Simulation summary

Sc2TaNbO8 (Cm) by r²SCAN (remark: doubtful: the cell and its end members may not have kept one structure) → energy of mixing ΔE_mix (reference states: ScTaO4 and ScNbO4, both in space group Cmc21) 1.184 meV atom⁻¹